Calculated properties

ωB97X-D3(BJ) gives the insertion ScBr3(g) + SiF2(g) → Sc(SiBrF2)Br2(g) (remark: a species has a lower isomer; the bond is only partly broken in the product) a Sc-Br distance (broken bond, in the product) of 2.57 Å, a Sc-Br Mayer bond order (broken bond, in the product) of 0.67, a Sc-Si distance (new bond in the product) of 2.64 Å, a Sc-Si Mayer bond order (new bond in the product) of 0.74, a Si-Br distance (new bond in the product) of 2.53 Å and a Si-Br Mayer bond order (new bond in the product) of 0.59.